First-principles data

At the r2SCAN+rVV10//rev-vdW-DF2 level, H elimination from adsorbed Si2H6 to adsorbed SiH3SiH2 on Si-terminated IrSi(011) (lattice axes b < a < c) carrying 8.9 Cl/nm² (A = 1.57 nm²) (remark: the same calculation in rev-vdW-DF2 missed its lab check on clean surfaces' barriers; it binds differently on the clean surface) shows an energy of the transition state less that on the clean surface, both relative to the gas of 0.74 eV.
According to r2SCAN, an extra Ni atom in H-free amorphous silicon oxycarbide with 9% C (charge state +1, averaged over cells) (remark: not checked against measurements; the glass is a bond-switching model) has a barrier to migrate 10 Å from its lowest site of 1.26 eV.
At the DD-PBE0 on HSE06 geometries level, the (Vac_La–Hf_La) defect complex in hexagonal La2O3 (charge +1, spin 1/2, about C1 symmetry, nucleus: O with 4 La at 2.41 to 2.68 Å, 3.61 Å from the atom with the most spin) (remark: a lower, rearranged state exists) shows an isotropic ¹⁷O hyperfine coupling a of -2.92 MHz, an axial ¹⁷O hyperfine coupling b (A∥ = a + 2b) of -3.09 MHz, a quadrupole coupling eQVzz/h of ¹⁷O of -1.58 MHz and a net spin on the atom (in its Voronoi cell) of 0.017 electrons.
According to r2SCAN+rVV10, a capacitor stack at 0 V (film: wurtzite ZnO (0001), both electrodes: Zr (0001)) (film 8 cation planes thick, hcp Zr electrodes strained to fit it, single polarization domain) (remark: not checked against measurements; an interface reacted; sensitive to the k-mesh; a band edge is near the Fermi level in r2SCAN+rVV10, so carriers may spill into the film) has an electric displacement field in the film's middle of 84.6 μC/cm².